DFT results

formula & symmetry & system & theory & E_form [eV] \\
\hline
AsBiS4 & P4/n & neutral S vacancy, in the sulfur-rich limit & HSE06+D3 & 0.09 \\